First-principles data

Calculations on a surface Si atom (bonded to 3 Si, and to Si of the adsorbate; 0.4 Å below the adsorbate-free surface's top heavy atom) beside intact adsorbed SiH2(NEt2)2 on clean Si(100)-p(2×2) with buckled dimers (coverage 0.42 per nm²) with r²SCAN+rVV10 (remark: partly dissociated, with a bond stretched by over 18%; at best metastable, as a reacted form is lower) yield a minimum bond distance r_min(Si–Si) of 2.33 Å, a d_max(Si–Si) of 2.38 Å and a surface–adsorbate Si–Si bond distance of 2.38 Å.